First-principles data

crystal	symmetry	case	method	remark	result
tetragonal Sr2Ni3PtSb4	P-4m2, No. 115	121Sb Mössbauer spectrum	r2SCAN	-	average isomer shift relative to InSb 0.89 mm/s
cubic Ba2CmReO6	Fm-3m, No. 225	-	r2SCAN	-	density of electronic states at ε_F 0.39 per eV per atom
monoclinic PdAuSb4	P2_1/c, No. 14	-	r2SCAN	-	density of electronic states at ε_F 0.45 per eV per atom
orthorhombic BaDy2CoO5	Pnma, No. 62	-	r2SCAN+U shifted to the HSE06 gap	4f levels left out	threshold energy for direct absorption of 1 per micrometer 3.98 eV; computed optical absorption onset relative to E_g 0.13 eV; threshold energy for direct absorption of 10 per micrometer 5.25 eV; optical absorption coefficient for vertical transitions at a wavelength of 589 nm 0.00 per μm; ideal solar cell efficiency for a 0.5 μm thick absorber with direct absorption only 0.0 %
rhombohedral Li4Sc3NpTe8	R-3m, No. 166	-	r2SCAN+rVV10	-	electric field gradient (EFG) V_zz at scandium nuclei -0.43 ×10²¹ V/m²; asymmetry parameter η of the Sc EFG tensor 0.31; abs(C_Q) for Sc 2.29 MHz; highest NQR transition frequency for Sc 0.485 MHz
monoclinic Ti3SbN	C2/m, No. 12	-	r2SCAN	-	interband part of Im ε(ω) at a photon energy of 3 eV 14; interband part of Im ε(ω) at a photon energy of 5 eV 9.7
orthorhombic Y6PdAu5	Cmmm, No. 65	-	r2SCAN	-	intraband plasma frequency 4.92 eV; Fermi velocity v_F (rms) 6.23 ×10⁵ m/s; bulk resistivity × electron mean free path 13.4 ×10⁻¹⁶ Ω m²; smallest intraband plasma frequency 4.69 eV; largest intraband plasma frequency 5.20 eV; ρ × λ (best axis) 12.3 ×10⁻¹⁶ Ω m²
tetragonal Sr2MnHfO6	P4/mmm, No. 123	-	r2SCAN+U	-	cell volume per atom 13 A^3/atom
tetragonal Co3AuAl4	P4/mmm, No. 123	-	r2SCAN	-	computed bandgap 0.0 eV
hexagonal CaNb3S6	P6_322, No. 182	-	HSE06	-	computed bandgap 0.0 eV
rhombohedral Sr2TmBiO6	R-3, No. 148	-	r2SCAN shifted to the HSE06 gap	-	refractive index n (λ → ∞) 1.97; electronic contribution to the dielectric constant 3.89; refractive index at a wavelength of 589 nm 2.02; long-wavelength refractive-index anisotropy 0.027; birefringence at 589 nm 0.026; Abbe number V_d 26
triclinic Mg2MnMoO6	P1, No. 1	-	r2SCAN+U	-	effective electron mass at 18° to the [10−1] direction 0.83 mₑ; conduction-band effective mass 21° off the bc-plane normal 2.5 mₑ; electron effective mass m_e* (14° off the b-axis) 8.6 mₑ